Calculated properties

formula & space group & method & remark & phonon-limited resistivity at 300 K [μΩ cm] \\
\hline
Al$_2$AuPt$_3$Y$_2$ & No. 156 & PBEsol & - & 20.5 \\
Cu$_2$GaSr & No. 166 & r2SCAN & - & 14.4 \\
CuTi$_2$ & No. 139 & PBEsol & - & 25.2 \\
BaCaAu2Ag2 & P-3m1 & r2SCAN & - & 16.2 \\
CN$_2$Ta$_3$ & No. 8 & PBEsol & - & 21.4 \\
LaCuP & P63/mmc & r2SCAN & - & 57.7 \\
BaLaZn4 & P6/mmm & r2SCAN & doubtful & 126.3 \\
Cd$_3$Zr & No. 123 & r2SCAN & - & 12.7 \\